Computed values

We ran r2SCAN with HSE06 band edges on the point defect Fe_{Zn} in MgZn7Se8 [F-43m] (ordered alloy, 24g Wyckoff site, 4-fold Se coordination, average bond length 2.46 Å) (remark: this method missed its lab check on levels) and found that its zero-phonon line energy E_ZPL for capture of an electron by the defect with charge +1 is 1.67 eV, its relaxation energy E_rel (electron capture, initial charge +1) is 0.22 eV, its mean energy of the phonons coupled to electron capture by a center of charge +1 is 27 meV, its lower-bound Huang-Rhys factor for capture of an electron by the defect with charge +1 is 8.1, its classical energy barrier to non-radiative electron capture by the defect in charge state +1 is 2.41 eV and its spectral width of the emission at T = 300 K (e⁻ capture, initial q = +1) is 0.26 eV. We ran DD-RSH-CAM on the point defect Fe_{i} in Zn4SeS3 [P-43m] (chemically ordered alloy) (remark: a lower state may be missing; this method missed its lab check on levels) and found that its ZPL energy for hole capture by the +1 charge state is 2.45 eV, its lattice relaxation energy for hole capture by the +1 charge state is 0.50 eV, its mean energy of the phonons coupled to hole capture by a centre of charge +1 is 33 meV, its HR factor S, lower limit (h⁺ capture, charge state +1) is 15.2, its crossing-point barrier for nonradiative multiphonon hole capture by the center in charge state +1 is 1.90 eV and its photoluminescence peak energy for radiative recombination of a valence-band hole with the defect in charge state +1 is 1.95 eV. When the point defect Ag_{Zr} in HZO (HfZrO4) [Cmmm] is calculated with r2SCAN with HSE06 band edges, the ZPL energy for hole capture by the -3 charge state is 2.69 eV, the lattice relaxation energy for hole capture by the -3 charge state is 0.79 eV, the mean energy of the phonons coupled to hole capture by a centre of charge -3 is 71 meV, the HR factor S, lower limit (h⁺ capture, charge state -3) is 11.1, the crossing-point barrier for nonradiative multiphonon hole capture by the center in charge state -3 is 1.14 eV and the photoluminescence linewidth at 300 K for recombination of a valence-band hole with the defect in charge state -3 is 0.60 eV. When interstitial Al in Ge4SeS3 [P-1] (an ordered alloy) is calculated with r2SCAN+rVV10 with HSE06 band edges (remark: a lower state may be missing; a charge may not be stable), the zero-phonon line energy E_ZPL for capture of an electron by the defect with charge +2 is 1.13 eV. We ran r2SCAN+rVV10 with HSE06 band edges on P on Cd's site in Mg3CdTe4 [P-43m] (an ordered alloy) (remark: a charge may not be stable) and found that its ZPL energy for hole capture by the 0 charge state is 1.52 eV, its lattice relaxation energy for hole capture by the 0 charge state is 0.75 eV, its mean energy of the phonons coupled to hole capture by a centre of charge 0 is 23 meV, its HR factor S, lower limit (h⁺ capture, charge state 0) is 33.2, its crossing-point barrier for nonradiative multiphonon hole capture by the center in charge state 0 is 0.20 eV and its photoluminescence linewidth at 300 K for recombination of a valence-band hole with the defect in charge state 0 is 0.48 eV. We ran r2SCAN with HSE06 band edges on Cr on Al's site in InAl3As4 [P-43m] (an ordered alloy) (remark: this method missed its lab check on levels) and found that its ZPL energy for hole capture by the -1 charge state is 1.20 eV, its lattice relaxation energy for hole capture by the -1 charge state is 0.15 eV, its mean energy of the phonons coupled to hole capture by a centre of charge -1 is 26 meV, its HR factor S, lower limit (h⁺ capture, charge state -1) is 5.9, its crossing-point barrier for nonradiative multiphonon hole capture by the center in charge state -1 is 1.82 eV and its photoluminescence linewidth at 300 K for recombination of a valence-band hole with the defect in charge state -1 is 0.22 eV. When the point defect La_{Ge} in rutile germanium dioxide is calculated with r2SCAN with HSE06 band edges (remark: this method missed its lab check on levels), the zero-phonon line energy E_ZPL for capture of an electron by the defect with charge 0 is 2.59 eV, the relaxation energy E_rel (electron capture, initial charge 0) is 0.68 eV, the mean energy of the phonons coupled to electron capture by a center of charge 0 is 68 meV, the lower-bound Huang-Rhys factor for capture of an electron by the defect with charge 0 is 10.0, the classical energy barrier to non-radiative electron capture by the defect in charge state 0 is 1.35 eV and the spectral width of the emission at T = 300 K (e⁻ capture, initial q = 0) is 0.54 eV. When the point defect Pt_{Al} in InAl7N8 [Cm] (alloy with ordered site occupancy, 2a crystallographic site with 4 adjacent nitrogen atoms, 1.91 Å away on average) is calculated with DD-RSH-CAM, the ZPL energy for hole capture by the -1 charge state is 2.94 eV, the lattice relaxation energy for hole capture by the -1 charge state is 0.56 eV, the mean energy of the phonons coupled to hole capture by a centre of charge -1 is 75 meV, the HR factor S, lower limit (h⁺ capture, charge state -1) is 7.5, the crossing-point barrier for nonradiative multiphonon hole capture by the center in charge state -1 is 2.50 eV and the photoluminescence peak energy for radiative recombination of a valence-band hole with the defect in charge state -1 is 2.37 eV. When the point defect Be_{Mo} in hexagonal molybdenum ditelluride is calculated with DD-RSH-CAM (remark: not converged with the cell's size), the zero-phonon line energy E_ZPL for capture of an electron by the defect with charge 0 is 0.70 eV, the relaxation energy E_rel (electron capture, initial charge 0) is 0.05 eV, the peak emission energy E_em for electron capture at charge 0 (if radiative) is 0.65 eV and the spectral width of the emission at T = 300 K (e⁻ capture, initial q = 0) is 0.12 eV. When the point defect K_{Mo} in molybdenite (molybdenum disulfide) [P63/mmc] is calculated with DFT-HSE06 (remark: not converged with the cell's size; a lower state may be missing), the zero-phonon line energy E_ZPL for capture of an electron by the defect with charge -1 is 0.71 eV, the classical energy barrier to non-radiative electron capture by the defect in charge state -1 is 0.37 eV and the peak emission energy E_em for electron capture at charge -1 (if radiative) is 0.53 eV. We ran DFT-HSE06 on interstitial Mo in rhombohedral BaTiO3 [R3m] (remark: a lower state may be missing; an unsure finite-size correction; a charge may not be stable; the guest may have taken a host atom's site; this method missed its lab check on levels) and found that its ZPL energy for hole capture by the +5 charge state is 2.11 eV, its lattice relaxation energy for hole capture by the +5 charge state is 0.88 eV, its photoluminescence peak energy for radiative recombination of a valence-band hole with the defect in charge state +5 is 1.24 eV and its photoluminescence linewidth at 300 K for recombination of a valence-band hole with the defect in charge state +5 is 0.63 eV. We ran DFT-HSE06 on the point defect Ba_{Al} in zinc-blende aluminum antimonide (remark: not checked against measurements) and found that its zero-phonon line energy E_ZPL for capture of an electron by the defect with charge 0 is 1.08 eV.